Simulation summary

CoAl [Pm-3m], free-standing 0.66 nm diameter [110] nanowire, 12 atoms per repeat, as Al6Co6 | r2SCAN on rescaled PBEsol geometries (remark: not checked against measurements) | E − E_bulk per atom at 0 K: 1.221 eV per atom | energy relative to bulk, normalised to the nominal surface area (T = 0 K): 2.86 J/m^2